We ran DD-r2SCAN on Al(Mg)–F(O) in B1 magnesium oxide (lowest-energy configuration for each charge state) (remark: not checked against measurements) and found that its relaxation volume ΔV_rel of the 0 charge state is 9.6 Å3, its (dE_f/dε_∥)_min over orientations, (001) biaxial strain, tension positive, q = 0 is -205 meV/%, its maximum dE_f/dε over defect orientations for biaxial tensile strain in the (001) plane, charge state 0 is -46 meV/%, its strain derivative of the defect formation energy for uniaxial stress along [110] (tensile strain positive), charge state 0, minimum over defect orientations is -127 meV/% and its rate of change of the formation energy with uniaxial-stress tensile strain along [110], q = 0, highest value over orientations is -14 meV/%. We ran CCSD(T)//ωB97X-D3(BJ) on the removal of one oxygen atom from an isolated WOCl4(AsH3) molecule to leave WCl4(AsH3) (remark: not checked against measurements; some of this molecule's thresholds have a large triples correction) and found that its BDE at 0 K is 5.89 eV. We ran HSE06 hybrid DFT on the Ca(Hf) defect in ordered Hf0.5Zr0.5O2 (P2_1, #4) (atomically ordered alloy) and found that its nearest-neighbour Ca–O distance, charge state 0 is 2.12 angstrom, its magnitude of the Ca displacement from its lattice site for defect charge 0 is 0.24 angstrom, its nearest-neighbour Ca–O distance, charge state -2 is 2.19 angstrom and its magnitude of the Ca displacement from its lattice site for defect charge -2 is 0.06 angstrom. We ran LAK on r2SCAN geometries on an In atom (with a share of the trapped electrons; neighbours O at 2.12, 2.15 and 2.26 Å; nearest metal Zn at 2.80 Å; 1.91 Å from the defect) at an O vacancy (charge 0; the missing O was bonded to 2 In and 2 Zn; nearest metals Zn at 1.8 Å, In at 1.9 Å, Zn at 2.1 Å, In at 2.4 Å and Ga at 3.4 Å) in a-In–Ga–Zn–O with cation ratio In:Ga:Zn = 4:2:3 (remark: such values missed their lab check, which had only other elements; a learned potential made the glass) and found that its ¹¹⁵In nuclear quadrupole coupling constant (C_Q) is 318 MHz and its quadrupolar asymmetry is 0.33. When a C atom (in C8H25HfN4; bonded to 3 H and N; C-N 1.47 Å; one of 2 alike) of reacted Hf(NMe2)4 (turned into C8H25HfN4 (with H from the slab, on Hf and O)) on hydroxylated monoclinic HfO2(001), with 7.6 bridging OH per nm² (coverage 0.95 per nm²) is calculated with r2SCAN ΔSCF on r2SCAN+rVV10 geometries (remark: not checked against measurements; other products may be lower), the core-level shift of C 1s, referenced to C bonded to 3 H and N in isolated Hf(NMe2)4, mean of 8 such atoms is -0.91 eV, the ΔEIS(C 1s) relative to C bonded to 3 H and N in gaseous Hf(NMe2)4, averaged over 8 such atoms is 0.35 eV and the final-state relaxation contribution to the C 1s BE shift with respect to C bonded to 3 H and N in the gas-phase tetrakis(dimethylamido)hafnium molecule, averaged over 8 such atoms is -1.26 eV. We ran r2SCAN molecular dynamics on a recoiling As atom in AlAs (F-43m) (bonded to 4 Al, 144-atom cell at 0 K, kicked about 3° off [100], 52° from pointing at a bonded neighbour, on a line that passes 1.9 Å from the Al atom 4.3 Å ahead, one trajectory after a recoil of 13.1 eV) and found that its PKA displacement at t = 62.31 fs is 2.61 angstrom, its PKA displacement at t = 89.66 fs is 3.20 angstrom, its PKA displacement at t = 133.49 fs is 3.53 angstrom, its PKA displacement at t = 201.67 fs is 3.52 angstrom and its PKA displacement at t = 303.93 fs is 3.17 angstrom. When gaseous RuMe(CO)2 (name: dicarbonyl(methyl)ruthenium) is calculated with binary-encounter-Bethe (BEB) theory on G0W0 levels//ωB97X-D3(BJ) (remark: not checked against measurements), the total electron ionization (EI) cross-section maximum is 16.0 Å² and the electron ionization (EI) cross-section peak energy is 80 eV. We ran RPBE//r2SCAN+rVV10 on the etch step (*Si)SiF3 → *SiF + SiF2(g) (SiF2 leaving; once the site has reacted with 2 F2) on Si(100)-(2×1), with one F on each dimer atom (1.18 nm² cell) (remark: r2SCAN+rVV10 missed its lab check on barriers) and found that its backward barrier from the adsorbed product state is 0.32 eV. We ran rev-vdW-DF2 on outward hopping of N atoms at the TiSi(210) surface with Si/Ti termination (axes b < c < a, 1.0 N atoms/nm², from its most stable site 2.15 to 4.3 Å deep to that up to 2.15 Å deep) (remark: not checked against measurements) and found that its energy barrier for the entire pathway, neglecting zero-point vibrational energy is 0.81 eV, its change in the energy barrier on including zero-point energy is -0.01 eV and its frequency prefactor evaluated at 300 °C is 4.7e+12 s⁻¹. When the intermediate in the aqueous cleavage of the Si-Si bond of Si(SiH3)F2-SiH3 (a cluster model of silicon) by F⁻ (no further explicit waters, etchant at 1 mol/L, associative path; at this point: adduct) is calculated with B3LYP-D4/C-PCM, the Si–Si distance to the leaving group is 2.358 angstrom. We ran r2SCAN+rVV10 on the band of the O-H stretch of OH bonded to Al (one mode per cell) at the reacting site after the step Al-O-H* + Hf(NMe2)4 → Al-O-Hf(NMe2)3* + HNMe2 (earlier: AlMe3 monomer binds at O-H and loses Me as CH4, then H2O replaces the grafted group's Me with OH, releasing CH4 (twice)) on OH-terminated α-cristobalite SiO2(101) with 4.9 single Si-OH groups per nm² (lateral cell size 1.6 nm²) (remark: the product may have lower forms) and found that its average bond length for the stretching mode is 0.957 angstrom and its k∥ (Cartesian, interatomic, along the bond) is 51.8 eV/Å². We ran BEEF-vdW on rescaled rev-vdW-DF2 geometries on near-surface diffusion of F deeper into Al/Rh-terminated RhAl(110) (the most weakly bound atom of an adsorbed layer of 10.6 F atoms/nm² (8 per cell), with the others left on the surface, from its most stable site on the surface to that 2.15 to 4.3 Å deep) (remark: not checked against measurements; the layer reconstructs the surface, and other reconstructions may be lower; metastable, as a structure with another adatom moved lies lower) and found that its energy barrier for the entire pathway, neglecting zero-point vibrational energy is 4.25 eV. We ran r2SCAN meta-GGA on interstitially incorporated Co in amorphous Hf2Si2O5N2 (q = +2 e, averaged over the simulation cells) (remark: a learned potential made the glass) and found that its atoms-in-molecules charge of Co in the pre-migration state is 1.30 e, its total spin moment at the initial state (IS) of the hop is 3 μ_B, its nearest-neighbor distance of Co in the initial state of migration is 1.99 angstrom and its lattice strain energy of the amorphous network before the migration jump is 2.38 eV. We ran DD-PBE0 on HSE06 geometries on Be(C)–Mg(C) in cubic diamond (carbon) (charge +1, spin 1/2, about Cs symmetry, nucleus: C with 4 C at 1.53 to 1.55 Å, 2.37 Å from the atom with the most spin, mean of 2 alike) and found that its A_iso(¹³C) is 20.0 MHz, its dipolar ¹³C hyperfine coupling constant T (A∥ = a_iso + 2T) is 4.41 MHz and its net spin within the atom's Voronoi cell is 0.032 electrons. When an In atom (bonded to 5 O; 2.85 Å from the defect) at interstitial H (charge +1; as a hydroxyl; nearest metals In at 2.5 Å, In at 2.6 Å, In at 2.7 Å, In at 2.8 Å and Zn at 2.9 Å) in amorphous oxide of In and Zn in the atomic ratio 5:1 is calculated with LAK on r2SCAN geometries (remark: such values missed their lab check, which had only other elements; a learned potential made the glass), the ¹¹⁵In nuclear quadrupole coupling constant (C_Q) is 295 MHz. When the ligand transfer F* + GaCl3 → Cl* + GaFCl2, which hands Cl to a top Sc atom (originally bonded to 5 F) on fivefold-coordinated site on ScF3(100) (lateral cell area of 1.62 nm²) is calculated with ωB97M-V//r2SCAN+rVV10 (remark: not checked against measurements), the energy of the most stable bound configuration located relative to reactants at infinite separation is -2.63 eV and the E(separated products) − E(most strongly bound state found) is 2.98 eV. We ran HSE06 hybrid DFT on an O vacancy near the interface of HfO2 on GaAs(110) (3.2 Å into the amorphous HfO2 from interface 1, the upper (110) face of GaAs against HfO2, at a site bonded to 4 Hf) (remark: one site in one model) and found that its net spin moment of the cell at charge +1 is 1 μ_B, its minimum hafnium–hafnium separation across the vacancy in the +1 charge state is 3.53 angstrom and its largest local magnetic moment by Hirshfeld analysis, on Hf, charge state +1 is 0.26 μ_B. When B diffusion along the Σ5 (001) twist GB in fcc Rh is calculated with DFT (PBEsol) (remark: the same calculation in r2SCAN missed its lab check; may depend on the cell's width), the relative energy of interstitial B, referenced to the most stable B state there is 0.00 eV. When Hf0.5Zr0.5O2, tetragonal, S.G. P42/nmc, cation sites 6.25% La and 3.12% W (no applied stress, one SQS realization with cell contents Zr15Hf14La2WO64) is calculated with HSE06 on r2SCAN+rVV10 geometries (remark: not checked against measurements), the highest occupied electronic level measured from that of the polar Pca2_1 structure, with energies lined up at the anions is -0.08 eV and the conduction band minimum relative to that of the polar Pca21 phase (aligned at the anions) is 0.21 eV. We ran LAK on r2SCAN geometries on a Zn atom (bonded to 4 O; 3.48 Å from the defect) at an O vacancy (charge 0; the missing O was bonded to 2 Ga and 1 Zn; nearest metals Ga at 1.3 Å, Zn at 1.8 Å, Ga at 2.4 Å, Ga at 2.9 Å and Zn at 3.5 Å) in amorphous oxide of Ga and Zn in the atomic ratio 5:1 (remark: such values missed their lab check; a learned potential made the glass) and found that its C_Q (e²qQ/h) of ⁶⁷Zn is 16.9 MHz. We ran RPBE on rescaled r2SCAN geometries on one carbon atom introduced into the amorphous Ta75Si25 structure (one cell, most favorable site, Ta–2.15/2.16/2.17/2.18/2.28/2.36 Å, ZPE neglected) (remark: not checked against measurements; the glass itself settled at a site, which makes this unsure; a most stable site has a host atom moved to another place, and a lower one may have been missed; a learned potential made the glass) and found that its E_sol per atom at the most stable site, diamond reference is -1.81 eV. When the Pb(Cd) defect in zinc-blende cadmium telluride (total magnetization (μB): 1 for q = +1, 0 for q = 0) is calculated with HSE06 hybrid DFT (remark: such values missed their lab check), the spectral width of the emission at T = 0 K (e⁻ capture, initial q = +1) is 0.13 eV and the full width at half maximum of the emission band at 0 K for hole capture at charge 0 is 0.12 eV. We ran PBE0-D3(BJ)/SMD//B3LYP-D4 on silicon–hydrogen bond cleavage by the OH⁻ ion in water for silicon modeled as a Si(SiH3)3-H cluster (associative attack at 1 molar etchant, with 6 more water molecules included explicitly) (remark: this method missed its lab check) and found that its Gibbs free energy of association of the separated reactants into the reactant complex at 25 °C is 28.2 kJ mol⁻¹, its free energy of the Si–O bond-forming transition state TS1 relative to the isolated reactants at 25 °C is 56.6 kJ mol⁻¹, its ΔG(INT) vs. separated reactants (adduct, 25 °C) is 41.0 kJ mol⁻¹, its ΔG(separated reactants → TS2) for Si–H bond cleavage with transfer of H at 25 °C is 77.8 kJ mol⁻¹ and its Gibbs free energy of the product complex relative to the separated reactants at 25 °C is -45.9 kJ mol⁻¹. When an O atom (bonded to 3 Ga; 3.26 Å from the defect) at interstitial H (charge -1; as a hydroxyl; nearest metals Ga at 2.4 Å, Ga at 2.5 Å, Ga at 2.6 Å, Ga at 2.6 Å and Ga at 2.9 Å) in non-crystalline Ga2O3 is calculated with LAK on r2SCAN geometries (remark: such values missed their lab check; a learned potential made the glass; metals trap two of the electrons; includes a lasting rearrangement of the glass), the electric quadrupole coupling constant C_Q of the O-17 nucleus is 3.70 MHz.